First-principles data

At the HSE06 on r2SCAN geometries level, an In atom (neighbours O at 2.09, 2.13, 2.24, 2.26, 2.27 and 2.29 Å; nearest metal Ga at 3.07 Å; 4.62 Å from the defect) at an O vacancy (charge +1; the missing O was bonded to 3 In; nearest metals In at 1.8 Å, In at 2.3 Å, In at 2.4 Å, Ga at 2.9 Å and Ga at 3.5 Å) in a-InGaZnO4 obtained at a quenching rate of 3 K ps⁻¹ (remark: not checked against measurements; a learned potential made the glass; it may ionize in a larger cell; this method's Ga and In couplings were 30 to 70% too small in two measured radicals; the isotropic part lacks core polarization; this form is never the stable one in HSE06) shows a ¹¹⁵In hyperfine tensor average (Axx + Ayy + Azz)/3 of 130 MHz, a ¹¹⁵In hyperfine interaction along the principal axis of weakest coupling of 128 MHz, a principal value of A(¹¹⁵In) with the second-largest magnitude of 128 MHz and a principal hyperfine parameter Aii of ¹¹⁵In (largest in magnitude) of 133 MHz.
According to DFT (r2SCAN), an In atom (neighbours O at 2.08, 2.09, 2.15, 2.16 and 2.33 Å; nearest metal Zn at 3.11 Å; 3.46 Å from the defect) at interstitial H (charge 0; as H on metal; nearest metals Zn at 1.7 Å, Zn at 1.8 Å, Zn at 2.5 Å, Zn at 2.8 Å and Zn at 2.8 Å) in In-Zn-O in the amorphous phase (In:Zn at. ratio 1:3) (remark: a learned potential made the glass; the structure isn't a minimum in HSE06; this method's Ga and In couplings were 30 to 70% too small in two measured radicals; the isotropic part lacks core polarization; this form is never the stable one in HSE06) has a ¹¹⁵In hyperfine tensor average (Axx + Ayy + Azz)/3 of -34.6 MHz, a ¹¹⁵In hyperfine interaction along the principal axis of weakest coupling of -34.1 MHz, a principal value of A(¹¹⁵In) with the second-largest magnitude of -34.4 MHz and a principal hyperfine parameter Aii of ¹¹⁵In (largest in magnitude) of -35.2 MHz.
According to HSE06 on r2SCAN geometries, an In atom (neighbours O at 2.12, 2.13, 2.15, 2.16 and 2.28 Å; nearest metal In at 3.08 Å; 2.23 Å from the defect) at an O vacancy (charge +1; the missing O was bonded to 2 In and 1 Ga; nearest metals In at 1.9 Å, Ga at 2.2 Å, In at 2.2 Å, Zn at 3.8 Å and In at 3.9 Å) in amorphous In-Ga-Zn oxide (In:Ga:Zn = 2:1:1) (remark: not checked against measurements; a learned potential made the glass; this method's Ga and In couplings were 30 to 70% too small in two measured radicals; the isotropic part lacks core polarization; this form is never the stable one in HSE06) has a ¹¹⁵In hyperfine tensor average (Axx + Ayy + Azz)/3 of 112 MHz, a ¹¹⁵In hyperfine interaction along the principal axis of weakest coupling of 94.0 MHz, a principal value of A(¹¹⁵In) with the second-largest magnitude of 95.0 MHz and a principal hyperfine parameter Aii of ¹¹⁵In (largest in magnitude) of 146 MHz.
According to LAK on r2SCAN geometries, an In atom (neighbours O at 1.98, 2.04, 2.09 and 2.10 Å; nearest metal In at 3.06 Å; 2.56 Å from the defect) at an O vacancy (charge +1; the missing O was bonded to 4 In; nearest metals In at 2.1 Å, In at 2.2 Å, In at 2.6 Å, In at 2.6 Å and In at 3.7 Å) in amorphous In-Ga-Zn oxide (In:Ga:Zn = 3:1:1) (remark: not checked against measurements; a learned potential made the glass; the structure isn't a minimum in HSE06; it may ionize in a larger cell; the isotropic part lacks core polarization; this form is never the stable one in HSE06) has a ¹¹⁵In hyperfine tensor average (Axx + Ayy + Azz)/3 of 86.0 MHz, a ¹¹⁵In hyperfine interaction along the principal axis of weakest coupling of 85.0 MHz, a principal value of A(¹¹⁵In) with the second-largest magnitude of 86.0 MHz and a principal hyperfine parameter Aii of ¹¹⁵In (largest in magnitude) of 88.0 MHz.
At the LAK on r2SCAN geometries level, an In atom (neighbours O at 2.04, 2.05, 2.15 and 2.15 Å; nearest metal In at 2.86 Å; 4.06 Å from the defect) at an O vacancy (charge +1; the missing O was bonded to 2 In and 2 Zn; nearest metals Zn at 2.1 Å, Zn at 2.2 Å, In at 2.3 Å, In at 2.6 Å and Zn at 3.3 Å) in In-Zn-O in the amorphous phase (In:Zn at. ratio 1:2) (remark: not checked against measurements; a learned potential made the glass; it may ionize in a larger cell; the isotropic part lacks core polarization; this form is never the stable one in HSE06) shows a ¹¹⁵In hyperfine tensor average (Axx + Ayy + Azz)/3 of 1228 MHz, a ¹¹⁵In hyperfine interaction along the principal axis of weakest coupling of 1177 MHz, a principal value of A(¹¹⁵In) with the second-largest magnitude of 1186 MHz and a principal hyperfine parameter Aii of ¹¹⁵In (largest in magnitude) of 1321 MHz.
At the LAK on r2SCAN geometries level, an In atom (neighbours O at 2.08, 2.11, 2.12, 2.14 and 2.18 Å; nearest metal Zn at 3.01 Å; 4.72 Å from the defect) at an O vacancy (charge +1; the missing O was bonded to 4 Zn; nearest metals Zn at 1.9 Å, Zn at 1.9 Å, Zn at 2.7 Å, Zn at 2.7 Å and Zn at 3.4 Å) in In-Ga-Zn oxide (amorphous, 1:1:4 metal atomic ratio) (remark: not checked against measurements; a learned potential made the glass; it may ionize in a larger cell; the isotropic part lacks core polarization; this form is never the stable one in HSE06) shows a ¹¹⁵In hyperfine tensor average (Axx + Ayy + Azz)/3 of 51.5 MHz, a ¹¹⁵In hyperfine interaction along the principal axis of weakest coupling of 50.3 MHz, a principal value of A(¹¹⁵In) with the second-largest magnitude of 51.3 MHz and a principal hyperfine parameter Aii of ¹¹⁵In (largest in magnitude) of 52.8 MHz.
At the HSE06 on r2SCAN geometries level, an In atom (neighbours O at 2.06, 2.09, 2.13, 2.15 and 2.18 Å; nearest metal Ga at 2.88 Å; 4.7 Å from the defect) at an O vacancy holding one H (charge 0; as H on metal; the missing O was bonded to 2 In and 1 Ga; nearest metals In at 1.9 Å, In at 2.0 Å, Ga at 2.7 Å, In at 3.4 Å and In at 3.6 Å) in amorphous In-Ga oxide (In:Ga = 2:1) (remark: not checked against measurements; a learned potential made the glass; it may ionize in a larger cell; this method's Ga and In couplings were 30 to 70% too small in two measured radicals; the isotropic part lacks core polarization; this form is never the stable one in HSE06) shows a ¹¹⁵In hyperfine tensor average (Axx + Ayy + Azz)/3 of 126 MHz, a ¹¹⁵In hyperfine interaction along the principal axis of weakest coupling of 125 MHz, a principal value of A(¹¹⁵In) with the second-largest magnitude of 125 MHz and a principal hyperfine parameter Aii of ¹¹⁵In (largest in magnitude) of 128 MHz.
According to DFT (r2SCAN), an In atom (neighbours O at 2.10, 2.13, 2.15, 2.21 and 2.38 Å; nearest metal Zn at 3.00 Å; 2.2 Å from the defect) at an O vacancy (charge +1; the missing O was bonded to 1 In and 2 Zn; nearest metals Zn at 1.7 Å, Zn at 2.2 Å, In at 2.2 Å, Zn at 2.8 Å and In at 3.2 Å) in In-Ga-Zn oxide (amorphous, 1:1:2 metal atomic ratio) (remark: not checked against measurements; a learned potential made the glass; it may ionize in a larger cell; this method's Ga and In couplings were 30 to 70% too small in two measured radicals; the isotropic part lacks core polarization; this form is never the stable one in HSE06) has a ¹¹⁵In hyperfine tensor average (Axx + Ayy + Azz)/3 of 701 MHz, a ¹¹⁵In hyperfine interaction along the principal axis of weakest coupling of 680 MHz, a principal value of A(¹¹⁵In) with the second-largest magnitude of 681 MHz and a principal hyperfine parameter Aii of ¹¹⁵In (largest in magnitude) of 741 MHz.
According to DFT (r2SCAN), an In atom (neighbours O at 2.09, 2.11, 2.13, 2.17 and 2.22 Å; nearest metal Ga at 3.08 Å; 2.53 Å from the defect) at an O vacancy (charge +1; the missing O was bonded to 1 In and 3 Ga; nearest metals Ga at 1.8 Å, Ga at 2.1 Å, Ga at 2.5 Å, In at 2.5 Å and Ga at 3.2 Å) in In-Ga-Zn oxide (amorphous, 1:4:1 metal atomic ratio) (remark: not checked against measurements; a learned potential made the glass; this method's Ga and In couplings were 30 to 70% too small in two measured radicals; the isotropic part lacks core polarization; this form is never the stable one in HSE06) has a ¹¹⁵In hyperfine tensor average (Axx + Ayy + Azz)/3 of 22.5 MHz, a ¹¹⁵In hyperfine interaction along the principal axis of weakest coupling of 21.7 MHz, a principal value of A(¹¹⁵In) with the second-largest magnitude of 22.6 MHz and a principal hyperfine parameter Aii of ¹¹⁵In (largest in magnitude) of 23.3 MHz.
At the DFT (r2SCAN) level, an In atom (neighbours O at 2.09, 2.13, 2.14, 2.15 and 2.24 Å; nearest metal Ga at 2.98 Å; 2.21 Å from the defect) at an O vacancy (charge +1; the missing O was bonded to 1 In and 2 Ga; nearest metals Ga at 1.7 Å, Ga at 2.2 Å, In at 2.2 Å, In at 3.2 Å and Ga at 3.2 Å) in In-Ga-O in the amorphous phase (In:Ga at. ratio 3:1) (remark: not checked against measurements; a learned potential made the glass; this method's Ga and In couplings were 30 to 70% too small in two measured radicals; the isotropic part lacks core polarization; this form is never the stable one in HSE06) shows a ¹¹⁵In hyperfine tensor average (Axx + Ayy + Azz)/3 of 276 MHz, a ¹¹⁵In hyperfine interaction along the principal axis of weakest coupling of 242 MHz, a principal value of A(¹¹⁵In) with the second-largest magnitude of 246 MHz and a principal hyperfine parameter Aii of ¹¹⁵In (largest in magnitude) of 340 MHz.
At the HSE06 on r2SCAN geometries level, an In atom (neighbours O at 2.07, 2.13, 2.13, 2.19 and 2.48 Å; nearest metal Ga at 3.09 Å; 4.04 Å from the defect) at an O vacancy holding two H (charge +1; as H2; the missing O was bonded to 1 In, 2 Ga and 1 Zn; nearest metals Ga at 2.1 Å, Ga at 2.3 Å, In at 2.4 Å, Zn at 2.8 Å and Ga at 3.4 Å) in amorphous In-Ga-Zn oxide (In:Ga:Zn = 2:3:1) (remark: not checked against measurements; a learned potential made the glass; this method's Ga and In couplings were 30 to 70% too small in two measured radicals; the isotropic part lacks core polarization; this form is never the stable one in HSE06) shows a ¹¹⁵In hyperfine tensor average (Axx + Ayy + Azz)/3 of 83.0 MHz, a ¹¹⁵In hyperfine interaction along the principal axis of weakest coupling of 82.0 MHz, a principal value of A(¹¹⁵In) with the second-largest magnitude of 82.0 MHz and a principal hyperfine parameter Aii of ¹¹⁵In (largest in magnitude) of 84.0 MHz.